Calculated properties

At the PET-OMat-S (machine-learned potential) level, tetragonal CdLiAsO₄ (No. 82) shows a single-crystal elastic constant C44 of 23.40 GPa. According to HSE06 hybrid DFT, tetragonal Al₇GaAs₈ (No. 115) has a theoretical band gap E_g of 2.11 eV.